Calculated properties

ordered Mg₀.₁₂₅Zn₀.₈₇₅Se (space group F4̄3m, #216), Au on the Zn site (Au_Zn), ordered compound, not a random alloy, Wyckoff site 4b, 4 × Se at d_avg = 2.47 Å by HSE06 (remark: a charge may not be stable) → PL band width W(300 K) for electron capture by the 0 state 0.25 eV